DFT results

r2SCAN on HSE06 geometries predicts that the Pd_Al defect in aluminum nitride (AlN) (charge +1, spin 1, about C3v symmetry) has a total spin population on the Al atoms of 0.07 electrons, a total spin population on the N atoms of 1.13 electrons and a total spin population on the Pd atoms of 0.80 electrons.